Computed values

NbAlC2 (space group R-3m, no. 166) by DFT-r2SCAN => theoretical band-gap energy 0.00 eV
MoGeSi (space group P4/nmm, no. 129) by DFT-PBEsol => lowest zone-center optical phonon frequency (negative if imaginary) 155.0 1/cm